orthorhombic Mo3Cu (space group Cmmm, No. 65) by PET-OMAD-S (machine-learned potential) -> volume per atom 14.4 Å³ per atom
trigonal HfTi2S6 (space group P-31m, No. 162), -0.5% (0001) biaxial strain by r2SCAN+D3(BJ) -> volume per atom 20.0 Å³ per atom